compound	system	functional	remark	adsorbate binding energy Eb (more negative = stronger binding) [eV]
SiMe3Cl adsorbed on Si(100)-(2×1), with one H on each dimer atom	coverage 0.85 per nm², intact	CCSD(T)-corrected RPA+rSE//r2SCAN+rVV10	not checked against measurements	-0.30
AlCl₃ on fluorinated bixbyite Y₂O₃(111) (9.3 F/nm²)	coverage 0.52 per nm², intact	HSE06-D3//r2SCAN+rVV10	not checked against measurements; one of several forms of this termination; counts from the monomer, though the vapour can be largely dimers	-3.44